[HSE] Ga₃Al₂N₄P [Cm], point defect Al_Ga× (site 1 of 3), 30-atom host supercell, chemical potentials taken from the elemental phases: E_f = -1.47 eV